Calculated properties

## PtCu2 (P-3m1), (11-20) surface, 6.7 Å film
PBE results
density of states within about 0.2 eV of the Fermi level: 0.633 states/eV per atom